Simulation summary

Compound  Space group  Case  Method  Result
trigonal Co5NiCu4  P3m1  -  PBEsol+DMFT  maximum long-time d-shell magnetic moment in the paramagnetic phase 0.989 Bohr magnetons; largest instantaneous d-shell magnetic moment 1.638 Bohr magnetons
Ca2Ir4NiP3  P-4m2  Cu substituting for Ir (site 3 of 3), 1 in 12  r2SCAN  substitutional energy 0.5 eV
rhombohedral Cs4HgP2  R-3m  (11-20) surface, 6.1 Å film  r2SCAN  surface formation energy 0.2 J/m2
tetragonal ZrAgIn2  P4/mmm  -  HSE06  V/N 21 Å³ per atom